First-principles data

formula, symmetry, functional, lattice thermal conductivity along the a axis at 300 K from the Boltzmann transport equation with r2SCAN [W m-1 K-1], "lattice thermal conductivity along the b axis at 300 K (BTE, r2SCAN) [W m-1 K-1]", "c-axis phonon thermal conductivity κ_ph at T = 300 K (Boltzmann transport equation, r²SCAN meta-GGA) [W m-1 K-1]", "phonon mean free path at 50% cumulative lattice thermal conductivity at 300 K (BTE, r2SCAN) [nm]", "κ_L (avg., isotopically pure, 300 K, r2SCAN-BTE) [W m-1 K-1]", 4ph scattering rate Γ_4ph normalised by the total rate for heat-carrying modes at 300 K (BTE with r2SCAN force constants) [%]
Ba6ZrO8, Fm-3m, DFT (r2SCAN), 1.80, 1.80, 1.80, 9.1, 1.81, 13.0
praseodymium niobate (PrNbO4), C2/c, DFT (r2SCAN), 3.71, 2.95, 4.16, 9.9, 3.62, 19.6
MoTeS, P-3m1, r²SCAN+rVV10, 38.10, 38.10, 0.89, 96.7, 28.34, 2.6
Zn3Se2S, Cc, DFT (r2SCAN), 15.43, 13.85, 15.15, 225.5, 15.25, 12.8